Computed values

a free-standing (211) film of 5 cation layers cut from antipolar orthorhombic (Pbca) Hf0.5Zr0.5O2, indexed on a 10.0 × 5.2 × 5.1 Å cell, Hf and Zr in alternate planes, with 4 H2O taken up on each face per 90 Å² cell; PBEsol on r²SCAN+rVV10 geometries (remark: the same calculation in r2SCAN+rVV10 missed its lab check); γ_surf (mean of both faces, relative to the crystal and free H2O at 0 K): 0.29 J/m²; average adsorption energy E_ads per H2O molecule, referenced to the clean slab (negative if favourable): -1.343 eV
a free-standing (011) film of 6 cation layers cut from polar orthorhombic (Pca21) ZrO2, polar axis c, 1×2 cell, with 1 × (O²⁻ added on the positive face and O²⁻ taken off on the negative face) per 76 Å² cell; LDA on r²SCAN+rVV10 geometries (remark: not checked against measurements); γ_surf (mean of both faces): 1.68 J/m²; total energy relative to the bulk m-phase (P21/c): 699.8 meV per cation; bulk energy difference ΔE, parent phase minus monoclinic (P21/c) phase: 40.1 meV per cation; vacuum level of the positively polarized surface relative to the negatively polarized surface: 0.28 eV
PdAl(201) surface in P2_13, cubic, outer planes as cut: Pd/Al/Al/Al at depths of 0.0/0.2/0.5/0.9 Å; RPBE//rev-vdW-DF2 (remark: not checked against measurements); γ_surf (at mid-range chemical potentials): 1.56 J/m²
free-standing θ-Al2O3(100) slab (C2/m) with 6 cation layers, indexed on a 11.8 × 2.9 × 5.6 Å cell, 2×1 cell, with 3 H2O taken up on each face per 33 Å² cell; LDA on r²SCAN+rVV10 geometries (remark: the same calculation in r2SCAN+rVV10 missed its lab check); γ_surf (mean of both faces, relative to the crystal and free H2O at 0 K): -0.72 J/m²; average adsorption energy E_ads per H2O molecule, referenced to the clean slab (negative if favourable): -1.104 eV